Simulation summary

At the MACE-MPA-0 (machine-learned potential) level, SrMo2Si2C [P4/mmm] shows a second-order elastic constant C44 of 61.57 GPa, a polycrystalline Poisson's ratio ν (Hill average) of 0.283, a polycrystalline longitudinal sound velocity of 6.320 km/s, a shear sound speed (polycrystalline) of 3.478 km/s and a Debye temperature derived from elastic moduli of 450.7 K.

At the HSE level, VNb2 [I4/mmm] shows a second-order elastic constant C44 of -11.46 GPa.

According to PET-OMat-S (machine-learned potential), ordered K0.5Na0.5MgBi [P4mm] has a second-order elastic constant C44 of 8.12 GPa, a polycrystalline Poisson's ratio ν (Hill average) of 0.274, a polycrystalline longitudinal sound velocity of 2.717 km/s, a shear sound speed (polycrystalline) of 1.516 km/s and a Debye temperature derived from elastic moduli of 157.3 K.

According to PET-OMat-S (machine-learned potential), ordered Sn0.25Ge0.5Si0.25Se2 [P-4] has a second-order elastic constant C44 of 13.92 GPa, a polycrystalline Poisson's ratio ν (Hill average) of 0.225, a polycrystalline longitudinal sound velocity of 2.489 km/s, a shear sound speed (polycrystalline) of 1.483 km/s and a Debye temperature derived from elastic moduli of 156.3 K.

According to GGA-PBEsol, ScRuCoIn [F-43m] has a second-order elastic constant C44 of 77.19 GPa, a polycrystalline Poisson's ratio ν (Hill average) of 0.320, a polycrystalline longitudinal sound velocity of 5.343 km/s, a shear sound speed (polycrystalline) of 2.750 km/s and a Debye temperature derived from elastic moduli of 369.2 K.

According to SevenNet-l3i5 (machine-learned potential), LiAcPb2Se4 [I4/mmm] has a second-order elastic constant C44 of 14.10 GPa, a polycrystalline Poisson's ratio ν (Hill average) of 0.271, a polycrystalline longitudinal sound velocity of 3.130 km/s, a shear sound speed (polycrystalline) of 1.756 km/s and a Debye temperature derived from elastic moduli of 188.9 K.

According to HSE, La2N [P-3m1] has a second-order elastic constant C44 of 0.28 GPa.

According to PET-OMat-S (machine-learned potential), HfZrLiZn [P4mm] has a second-order elastic constant C44 of 54.56 GPa, a polycrystalline Poisson's ratio ν (Hill average) of 0.348, a polycrystalline longitudinal sound velocity of 3.825 km/s, a shear sound speed (polycrystalline) of 1.847 km/s and a Debye temperature derived from elastic moduli of 234.4 K.

At the PET-MAD-S 1.6 (machine-learned potential) level, CaSn2 [P-3m1] shows a second-order elastic constant C44 of 28.01 GPa, a polycrystalline Poisson's ratio ν (Hill average) of 0.258, a polycrystalline longitudinal sound velocity of 3.854 km/s, a shear sound speed (polycrystalline) of 2.202 km/s and a Debye temperature derived from elastic moduli of 234.4 K.

At the MACE-MPA-0 (machine-learned potential) level, PtAg2Cu3 [P-6m2] shows a second-order elastic constant C44 of 34.39 GPa, a polycrystalline Poisson's ratio ν (Hill average) of 0.344, a polycrystalline longitudinal sound velocity of 4.012 km/s, a shear sound speed (polycrystalline) of 1.955 km/s and a Debye temperature derived from elastic moduli of 266.4 K.

According to PET-MAD-S 1.6 (machine-learned potential), Sr2PbS3 [P-3m1] has a second-order elastic constant C44 of 43.02 GPa, a polycrystalline Poisson's ratio ν (Hill average) of 0.241, a polycrystalline longitudinal sound velocity of 4.494 km/s, a shear sound speed (polycrystalline) of 2.625 km/s and a Debye temperature derived from elastic moduli of 287.4 K.

According to MACE-MPA-0 (machine-learned potential), IrPtNiAl3 [P4mm] has a second-order elastic constant C44 of 98.70 GPa, a polycrystalline Poisson's ratio ν (Hill average) of 0.373, a polycrystalline longitudinal sound velocity of 5.106 km/s, a shear sound speed (polycrystalline) of 2.295 km/s and a Debye temperature derived from elastic moduli of 324.4 K.

According to PET-OMat-S (machine-learned potential), CdMg3O4 [P-4m2] has a second-order elastic constant C44 of 57.11 GPa, a polycrystalline Poisson's ratio ν (Hill average) of 0.338, a polycrystalline longitudinal sound velocity of 6.414 km/s, a shear sound speed (polycrystalline) of 3.171 km/s and a Debye temperature derived from elastic moduli of 446.7 K.

According to PET-MAD-S 1.6 (machine-learned potential), Li2RaSiSe4 [I-42m] has a second-order elastic constant C44 of 16.64 GPa, a polycrystalline Poisson's ratio ν (Hill average) of 0.325, a polycrystalline longitudinal sound velocity of 3.730 km/s, a shear sound speed (polycrystalline) of 1.900 km/s and a Debye temperature derived from elastic moduli of 212.0 K.

According to PET-OMAD-S (machine-learned potential), SrPdCuGe2 [I-4m2] has a second-order elastic constant C44 of 39.75 GPa, a polycrystalline Poisson's ratio ν (Hill average) of 0.303, a polycrystalline longitudinal sound velocity of 4.243 km/s, a shear sound speed (polycrystalline) of 2.258 km/s and a Debye temperature derived from elastic moduli of 282.8 K.

At the SevenNet-l3i5 (machine-learned potential) level, BaSr2In4O9 [R32] shows a second-order elastic constant C44 of 20.01 GPa, an ω_max(Γ) of the simulation cell of 628.1 cm^-1, a polycrystalline Poisson's ratio ν (Hill average) of 0.344, a polycrystalline longitudinal sound velocity of 5.130 km/s, a shear sound speed (polycrystalline) of 2.502 km/s and a Debye temperature derived from elastic moduli of 335.5 K.

According to PET-MAD-S 1.6+D3(BJ) (machine-learned potential), ZnSnBr6 [R-3] has a second-order elastic constant C44 of 19.51 GPa, a polycrystalline Poisson's ratio ν (Hill average) of 0.268, a polycrystalline longitudinal sound velocity of 3.376 km/s, a shear sound speed (polycrystalline) of 1.899 km/s and a Debye temperature derived from elastic moduli of 209.4 K.

At the PET-OMat-S (machine-learned potential) level, MgHfBi [P4/nmm] shows a second-order elastic constant C44 of 16.08 GPa, a polycrystalline Poisson's ratio ν (Hill average) of 0.332, a polycrystalline longitudinal sound velocity of 3.128 km/s, a shear sound speed (polycrystalline) of 1.570 km/s and a Debye temperature derived from elastic moduli of 180.3 K.

According to GGA-PBEsol, In3Ga2As4P [R3m] has a second-order elastic constant C44 of 28.79 GPa, a polycrystalline Poisson's ratio ν (Hill average) of 0.278, a Vickers hardness (empirical model) of 4.849 GPa, a polycrystalline longitudinal sound velocity of 4.429 km/s, a shear sound speed (polycrystalline) of 2.457 km/s and a Debye temperature derived from elastic moduli of 277.1 K.

At the MACE-MPA-0 (machine-learned potential) level, MgLuNO [P4/mmm] shows a second-order elastic constant C44 of 148.1 GPa, a polycrystalline Poisson's ratio ν (Hill average) of 0.193, a polycrystalline longitudinal sound velocity of 6.774 km/s, a shear sound speed (polycrystalline) of 4.180 km/s and a Debye temperature derived from elastic moduli of 602.5 K.

At the PET-OMat-S (machine-learned potential) level, Ti4VC4 [I4/m] shows a second-order elastic constant C44 of 123.2 GPa, a polycrystalline Poisson's ratio ν (Hill average) of 0.217, a polycrystalline longitudinal sound velocity of 8.949 km/s, a shear sound speed (polycrystalline) of 5.380 km/s and a Debye temperature derived from elastic moduli of 795.4 K.

At the PET-MAD-S 1.6 (machine-learned potential) level, Ti3Ru4Cu [R-3m] shows a second-order elastic constant C44 of 90.91 GPa, a polycrystalline Poisson's ratio ν (Hill average) of 0.313, a polycrystalline longitudinal sound velocity of 5.582 km/s, a shear sound speed (polycrystalline) of 2.912 km/s and a Debye temperature derived from elastic moduli of 402.4 K.

At the Stillinger-Weber (force field) level, Cd5HgS4Se2 [P3m1] shows a second-order elastic constant C44 of 31.86 GPa, a polycrystalline Poisson's ratio ν (Hill average) of 0.256, a polycrystalline longitudinal sound velocity of 4.338 km/s, a shear sound speed (polycrystalline) of 2.484 km/s and a Debye temperature derived from elastic moduli of 278.1 K.

According to MACE-MPA-0 (machine-learned potential), Ba3SrTa2S9 [P-3m1] has a second-order elastic constant C44 of 16.31 GPa, a polycrystalline Poisson's ratio ν (Hill average) of 0.334, a polycrystalline longitudinal sound velocity of 3.869 km/s, a shear sound speed (polycrystalline) of 1.930 km/s and a Debye temperature derived from elastic moduli of 213.5 K.